Computed values

Compound & Space group & Case & Functional & Remark & Result \\
\hline
pristine C54 TiSi2(001) & - & N atom (bonded to 2 H and C, and to Ti of the surface) of intact adsorbed MeNH2, θ = 0.64 nm⁻² & r²SCAN on r²SCAN+rVV10 geometries & the thin slab distorts; the surface is metastable, as it has a lower form & Bader charge of N (ground state) -1.27 e; Bader charge of N (with the core hole, counting its charge) -1.31 e; adsorbate's gain of Bader electrons with the core hole (which overstates the charge transfer) 0.41 \\
clean (10-10)-oriented AlN surface & - & surface N atom (bonded to 3 Al, and to C of the adsorbate; 0.1 Å above the adsorbate-free surface's top heavy atom) beside reacted Sn(NMe2)4 (split into C4H12N2Sn (on Al and N), C2H6N (on Al and N) and C2H6N (on Al)), θ = 0.59 nm⁻² & r²SCAN on r²SCAN+rVV10 geometries & other products may be lower & Bader charge of N (ground state) -1.93 e; Bader charge of N (with the core hole, counting its charge) -1.54 e \\
gallium mononitride & - & interstitial silver, charge +1, atom: N with 3 Ga at 1.87 to 1.95 Å and 1 Ag at 2.06 Å, 2.1 Å from the defect & r2SCAN & - & Bader charge of N (ground state) -1.53 e; change in the Bader charge of N (from the perfect crystal) 0.08 e \\
fluorinated monoclinic HfO2(-111), with 18.3 F per nm² & - & N atom (bonded to 2 C and Ta; N-C 1.45 to 1.46 Å, N-Ta 1.94 Å; one of 2 alike) of intact adsorbed Ta(NMe2)5, coverage 0.76 per nm² & r²SCAN on r²SCAN+rVV10 geometries & the surface is metastable, as it has a lower form; a bond of the surface opens & Bader charge of N (ground state) -1.24 e; Bader charge of N (with the core hole, counting its charge) -1.18 e; adsorbate's gain of Bader electrons with the core hole (which overstates the charge transfer) 0.09 \\
h-boron nitride & P63/mmc & aluminum dopant on a boron site neighboring a silicon dopant on a boron site, at the experimental lattice parameters, charge state -1 & r2SCAN & - & Bader charge of N (one atom 3.8 Å from the defect's centre) -2.20 e; Bader charge of N (one atom 4.0 Å from the defect's centre) -2.20 e \\
sinoite (disilicon dinitride oxide) & - & phosphorus dopant on a silicon site neighboring a phosphorus dopant on a silicon site, charge state 0 & r2SCAN & - & Bader charge of N (one atom 1.4 Å from the defect's centre) -2.14 e; Bader charge of N (one atom 1.7 Å from the defect's centre) -2.19 e; Bader charge of O (one atom 1.9 Å from the defect's centre) -1.59 e; Bader charge of N (one atom 2.1 Å from the defect's centre) -2.21 e; Bader charge of Si (one atom 2.4 Å from the defect's centre) 3.12 e; Bader charge of Si (one atom 2.7 Å from the defect's centre) 3.13 e \\
bare Pt(111) slab & - & N atom (in C5H16NSi2; bonded to H and 2 Si, and to Pt of the surface) of reacted SiMe3(NHSiMe3) (split into C5H16NSi2 (on Pt) and CH3 (on Pt)), θ = 0.94 nm⁻² & r²SCAN on r²SCAN+rVV10 geometries & other products may be lower & Bader charge of N (ground state) -1.74 e; Bader charge of N (with the core hole, counting its charge) -1.52 e; adsorbate's gain of Bader electrons with the core hole (which overstates the charge transfer) 0.64 \\
clean (100)-oriented TiN surface & - & surface N atom (bonded to 5 Ti, and to Al of the adsorbate; 0.2 Å above the adsorbate-free surface's top heavy atom; one of 2 alike) beside the adsorbed product of the step AlMe2(OiPr) → AlMe(OiPr)* + Me*, θ = 0.86 nm⁻² & r²SCAN on r²SCAN+rVV10 geometries & the program warned about the relaxation's electronic state; the product may have lower forms & Bader charge of N (ground state) -1.94 e; Bader charge of N (with the core hole, counting its charge) -1.58 e; range of the initial-state N 1s shifts over the like atoms (highest less lowest) 0.06 eV \\